## ordered Na1.5Li0.5NpS3 (C2/m, No. 12)
r²SCAN results
formation energy per atom: -1.74 eV atom⁻¹

## CuGaSnS4 (I-4, No. 82)
r2SCAN shifted to the HSE06 gap results
calculated blueshift of the absorption onset from the bandgap: 0.03 eV
direct absorption edge (α = 10 μm⁻¹): 2.69 eV
direct absorption coefficient at 589 nm: 0.70 per μm
η_max of an ideal 0.5 μm thick solar cell (direct transitions only): 19.7 %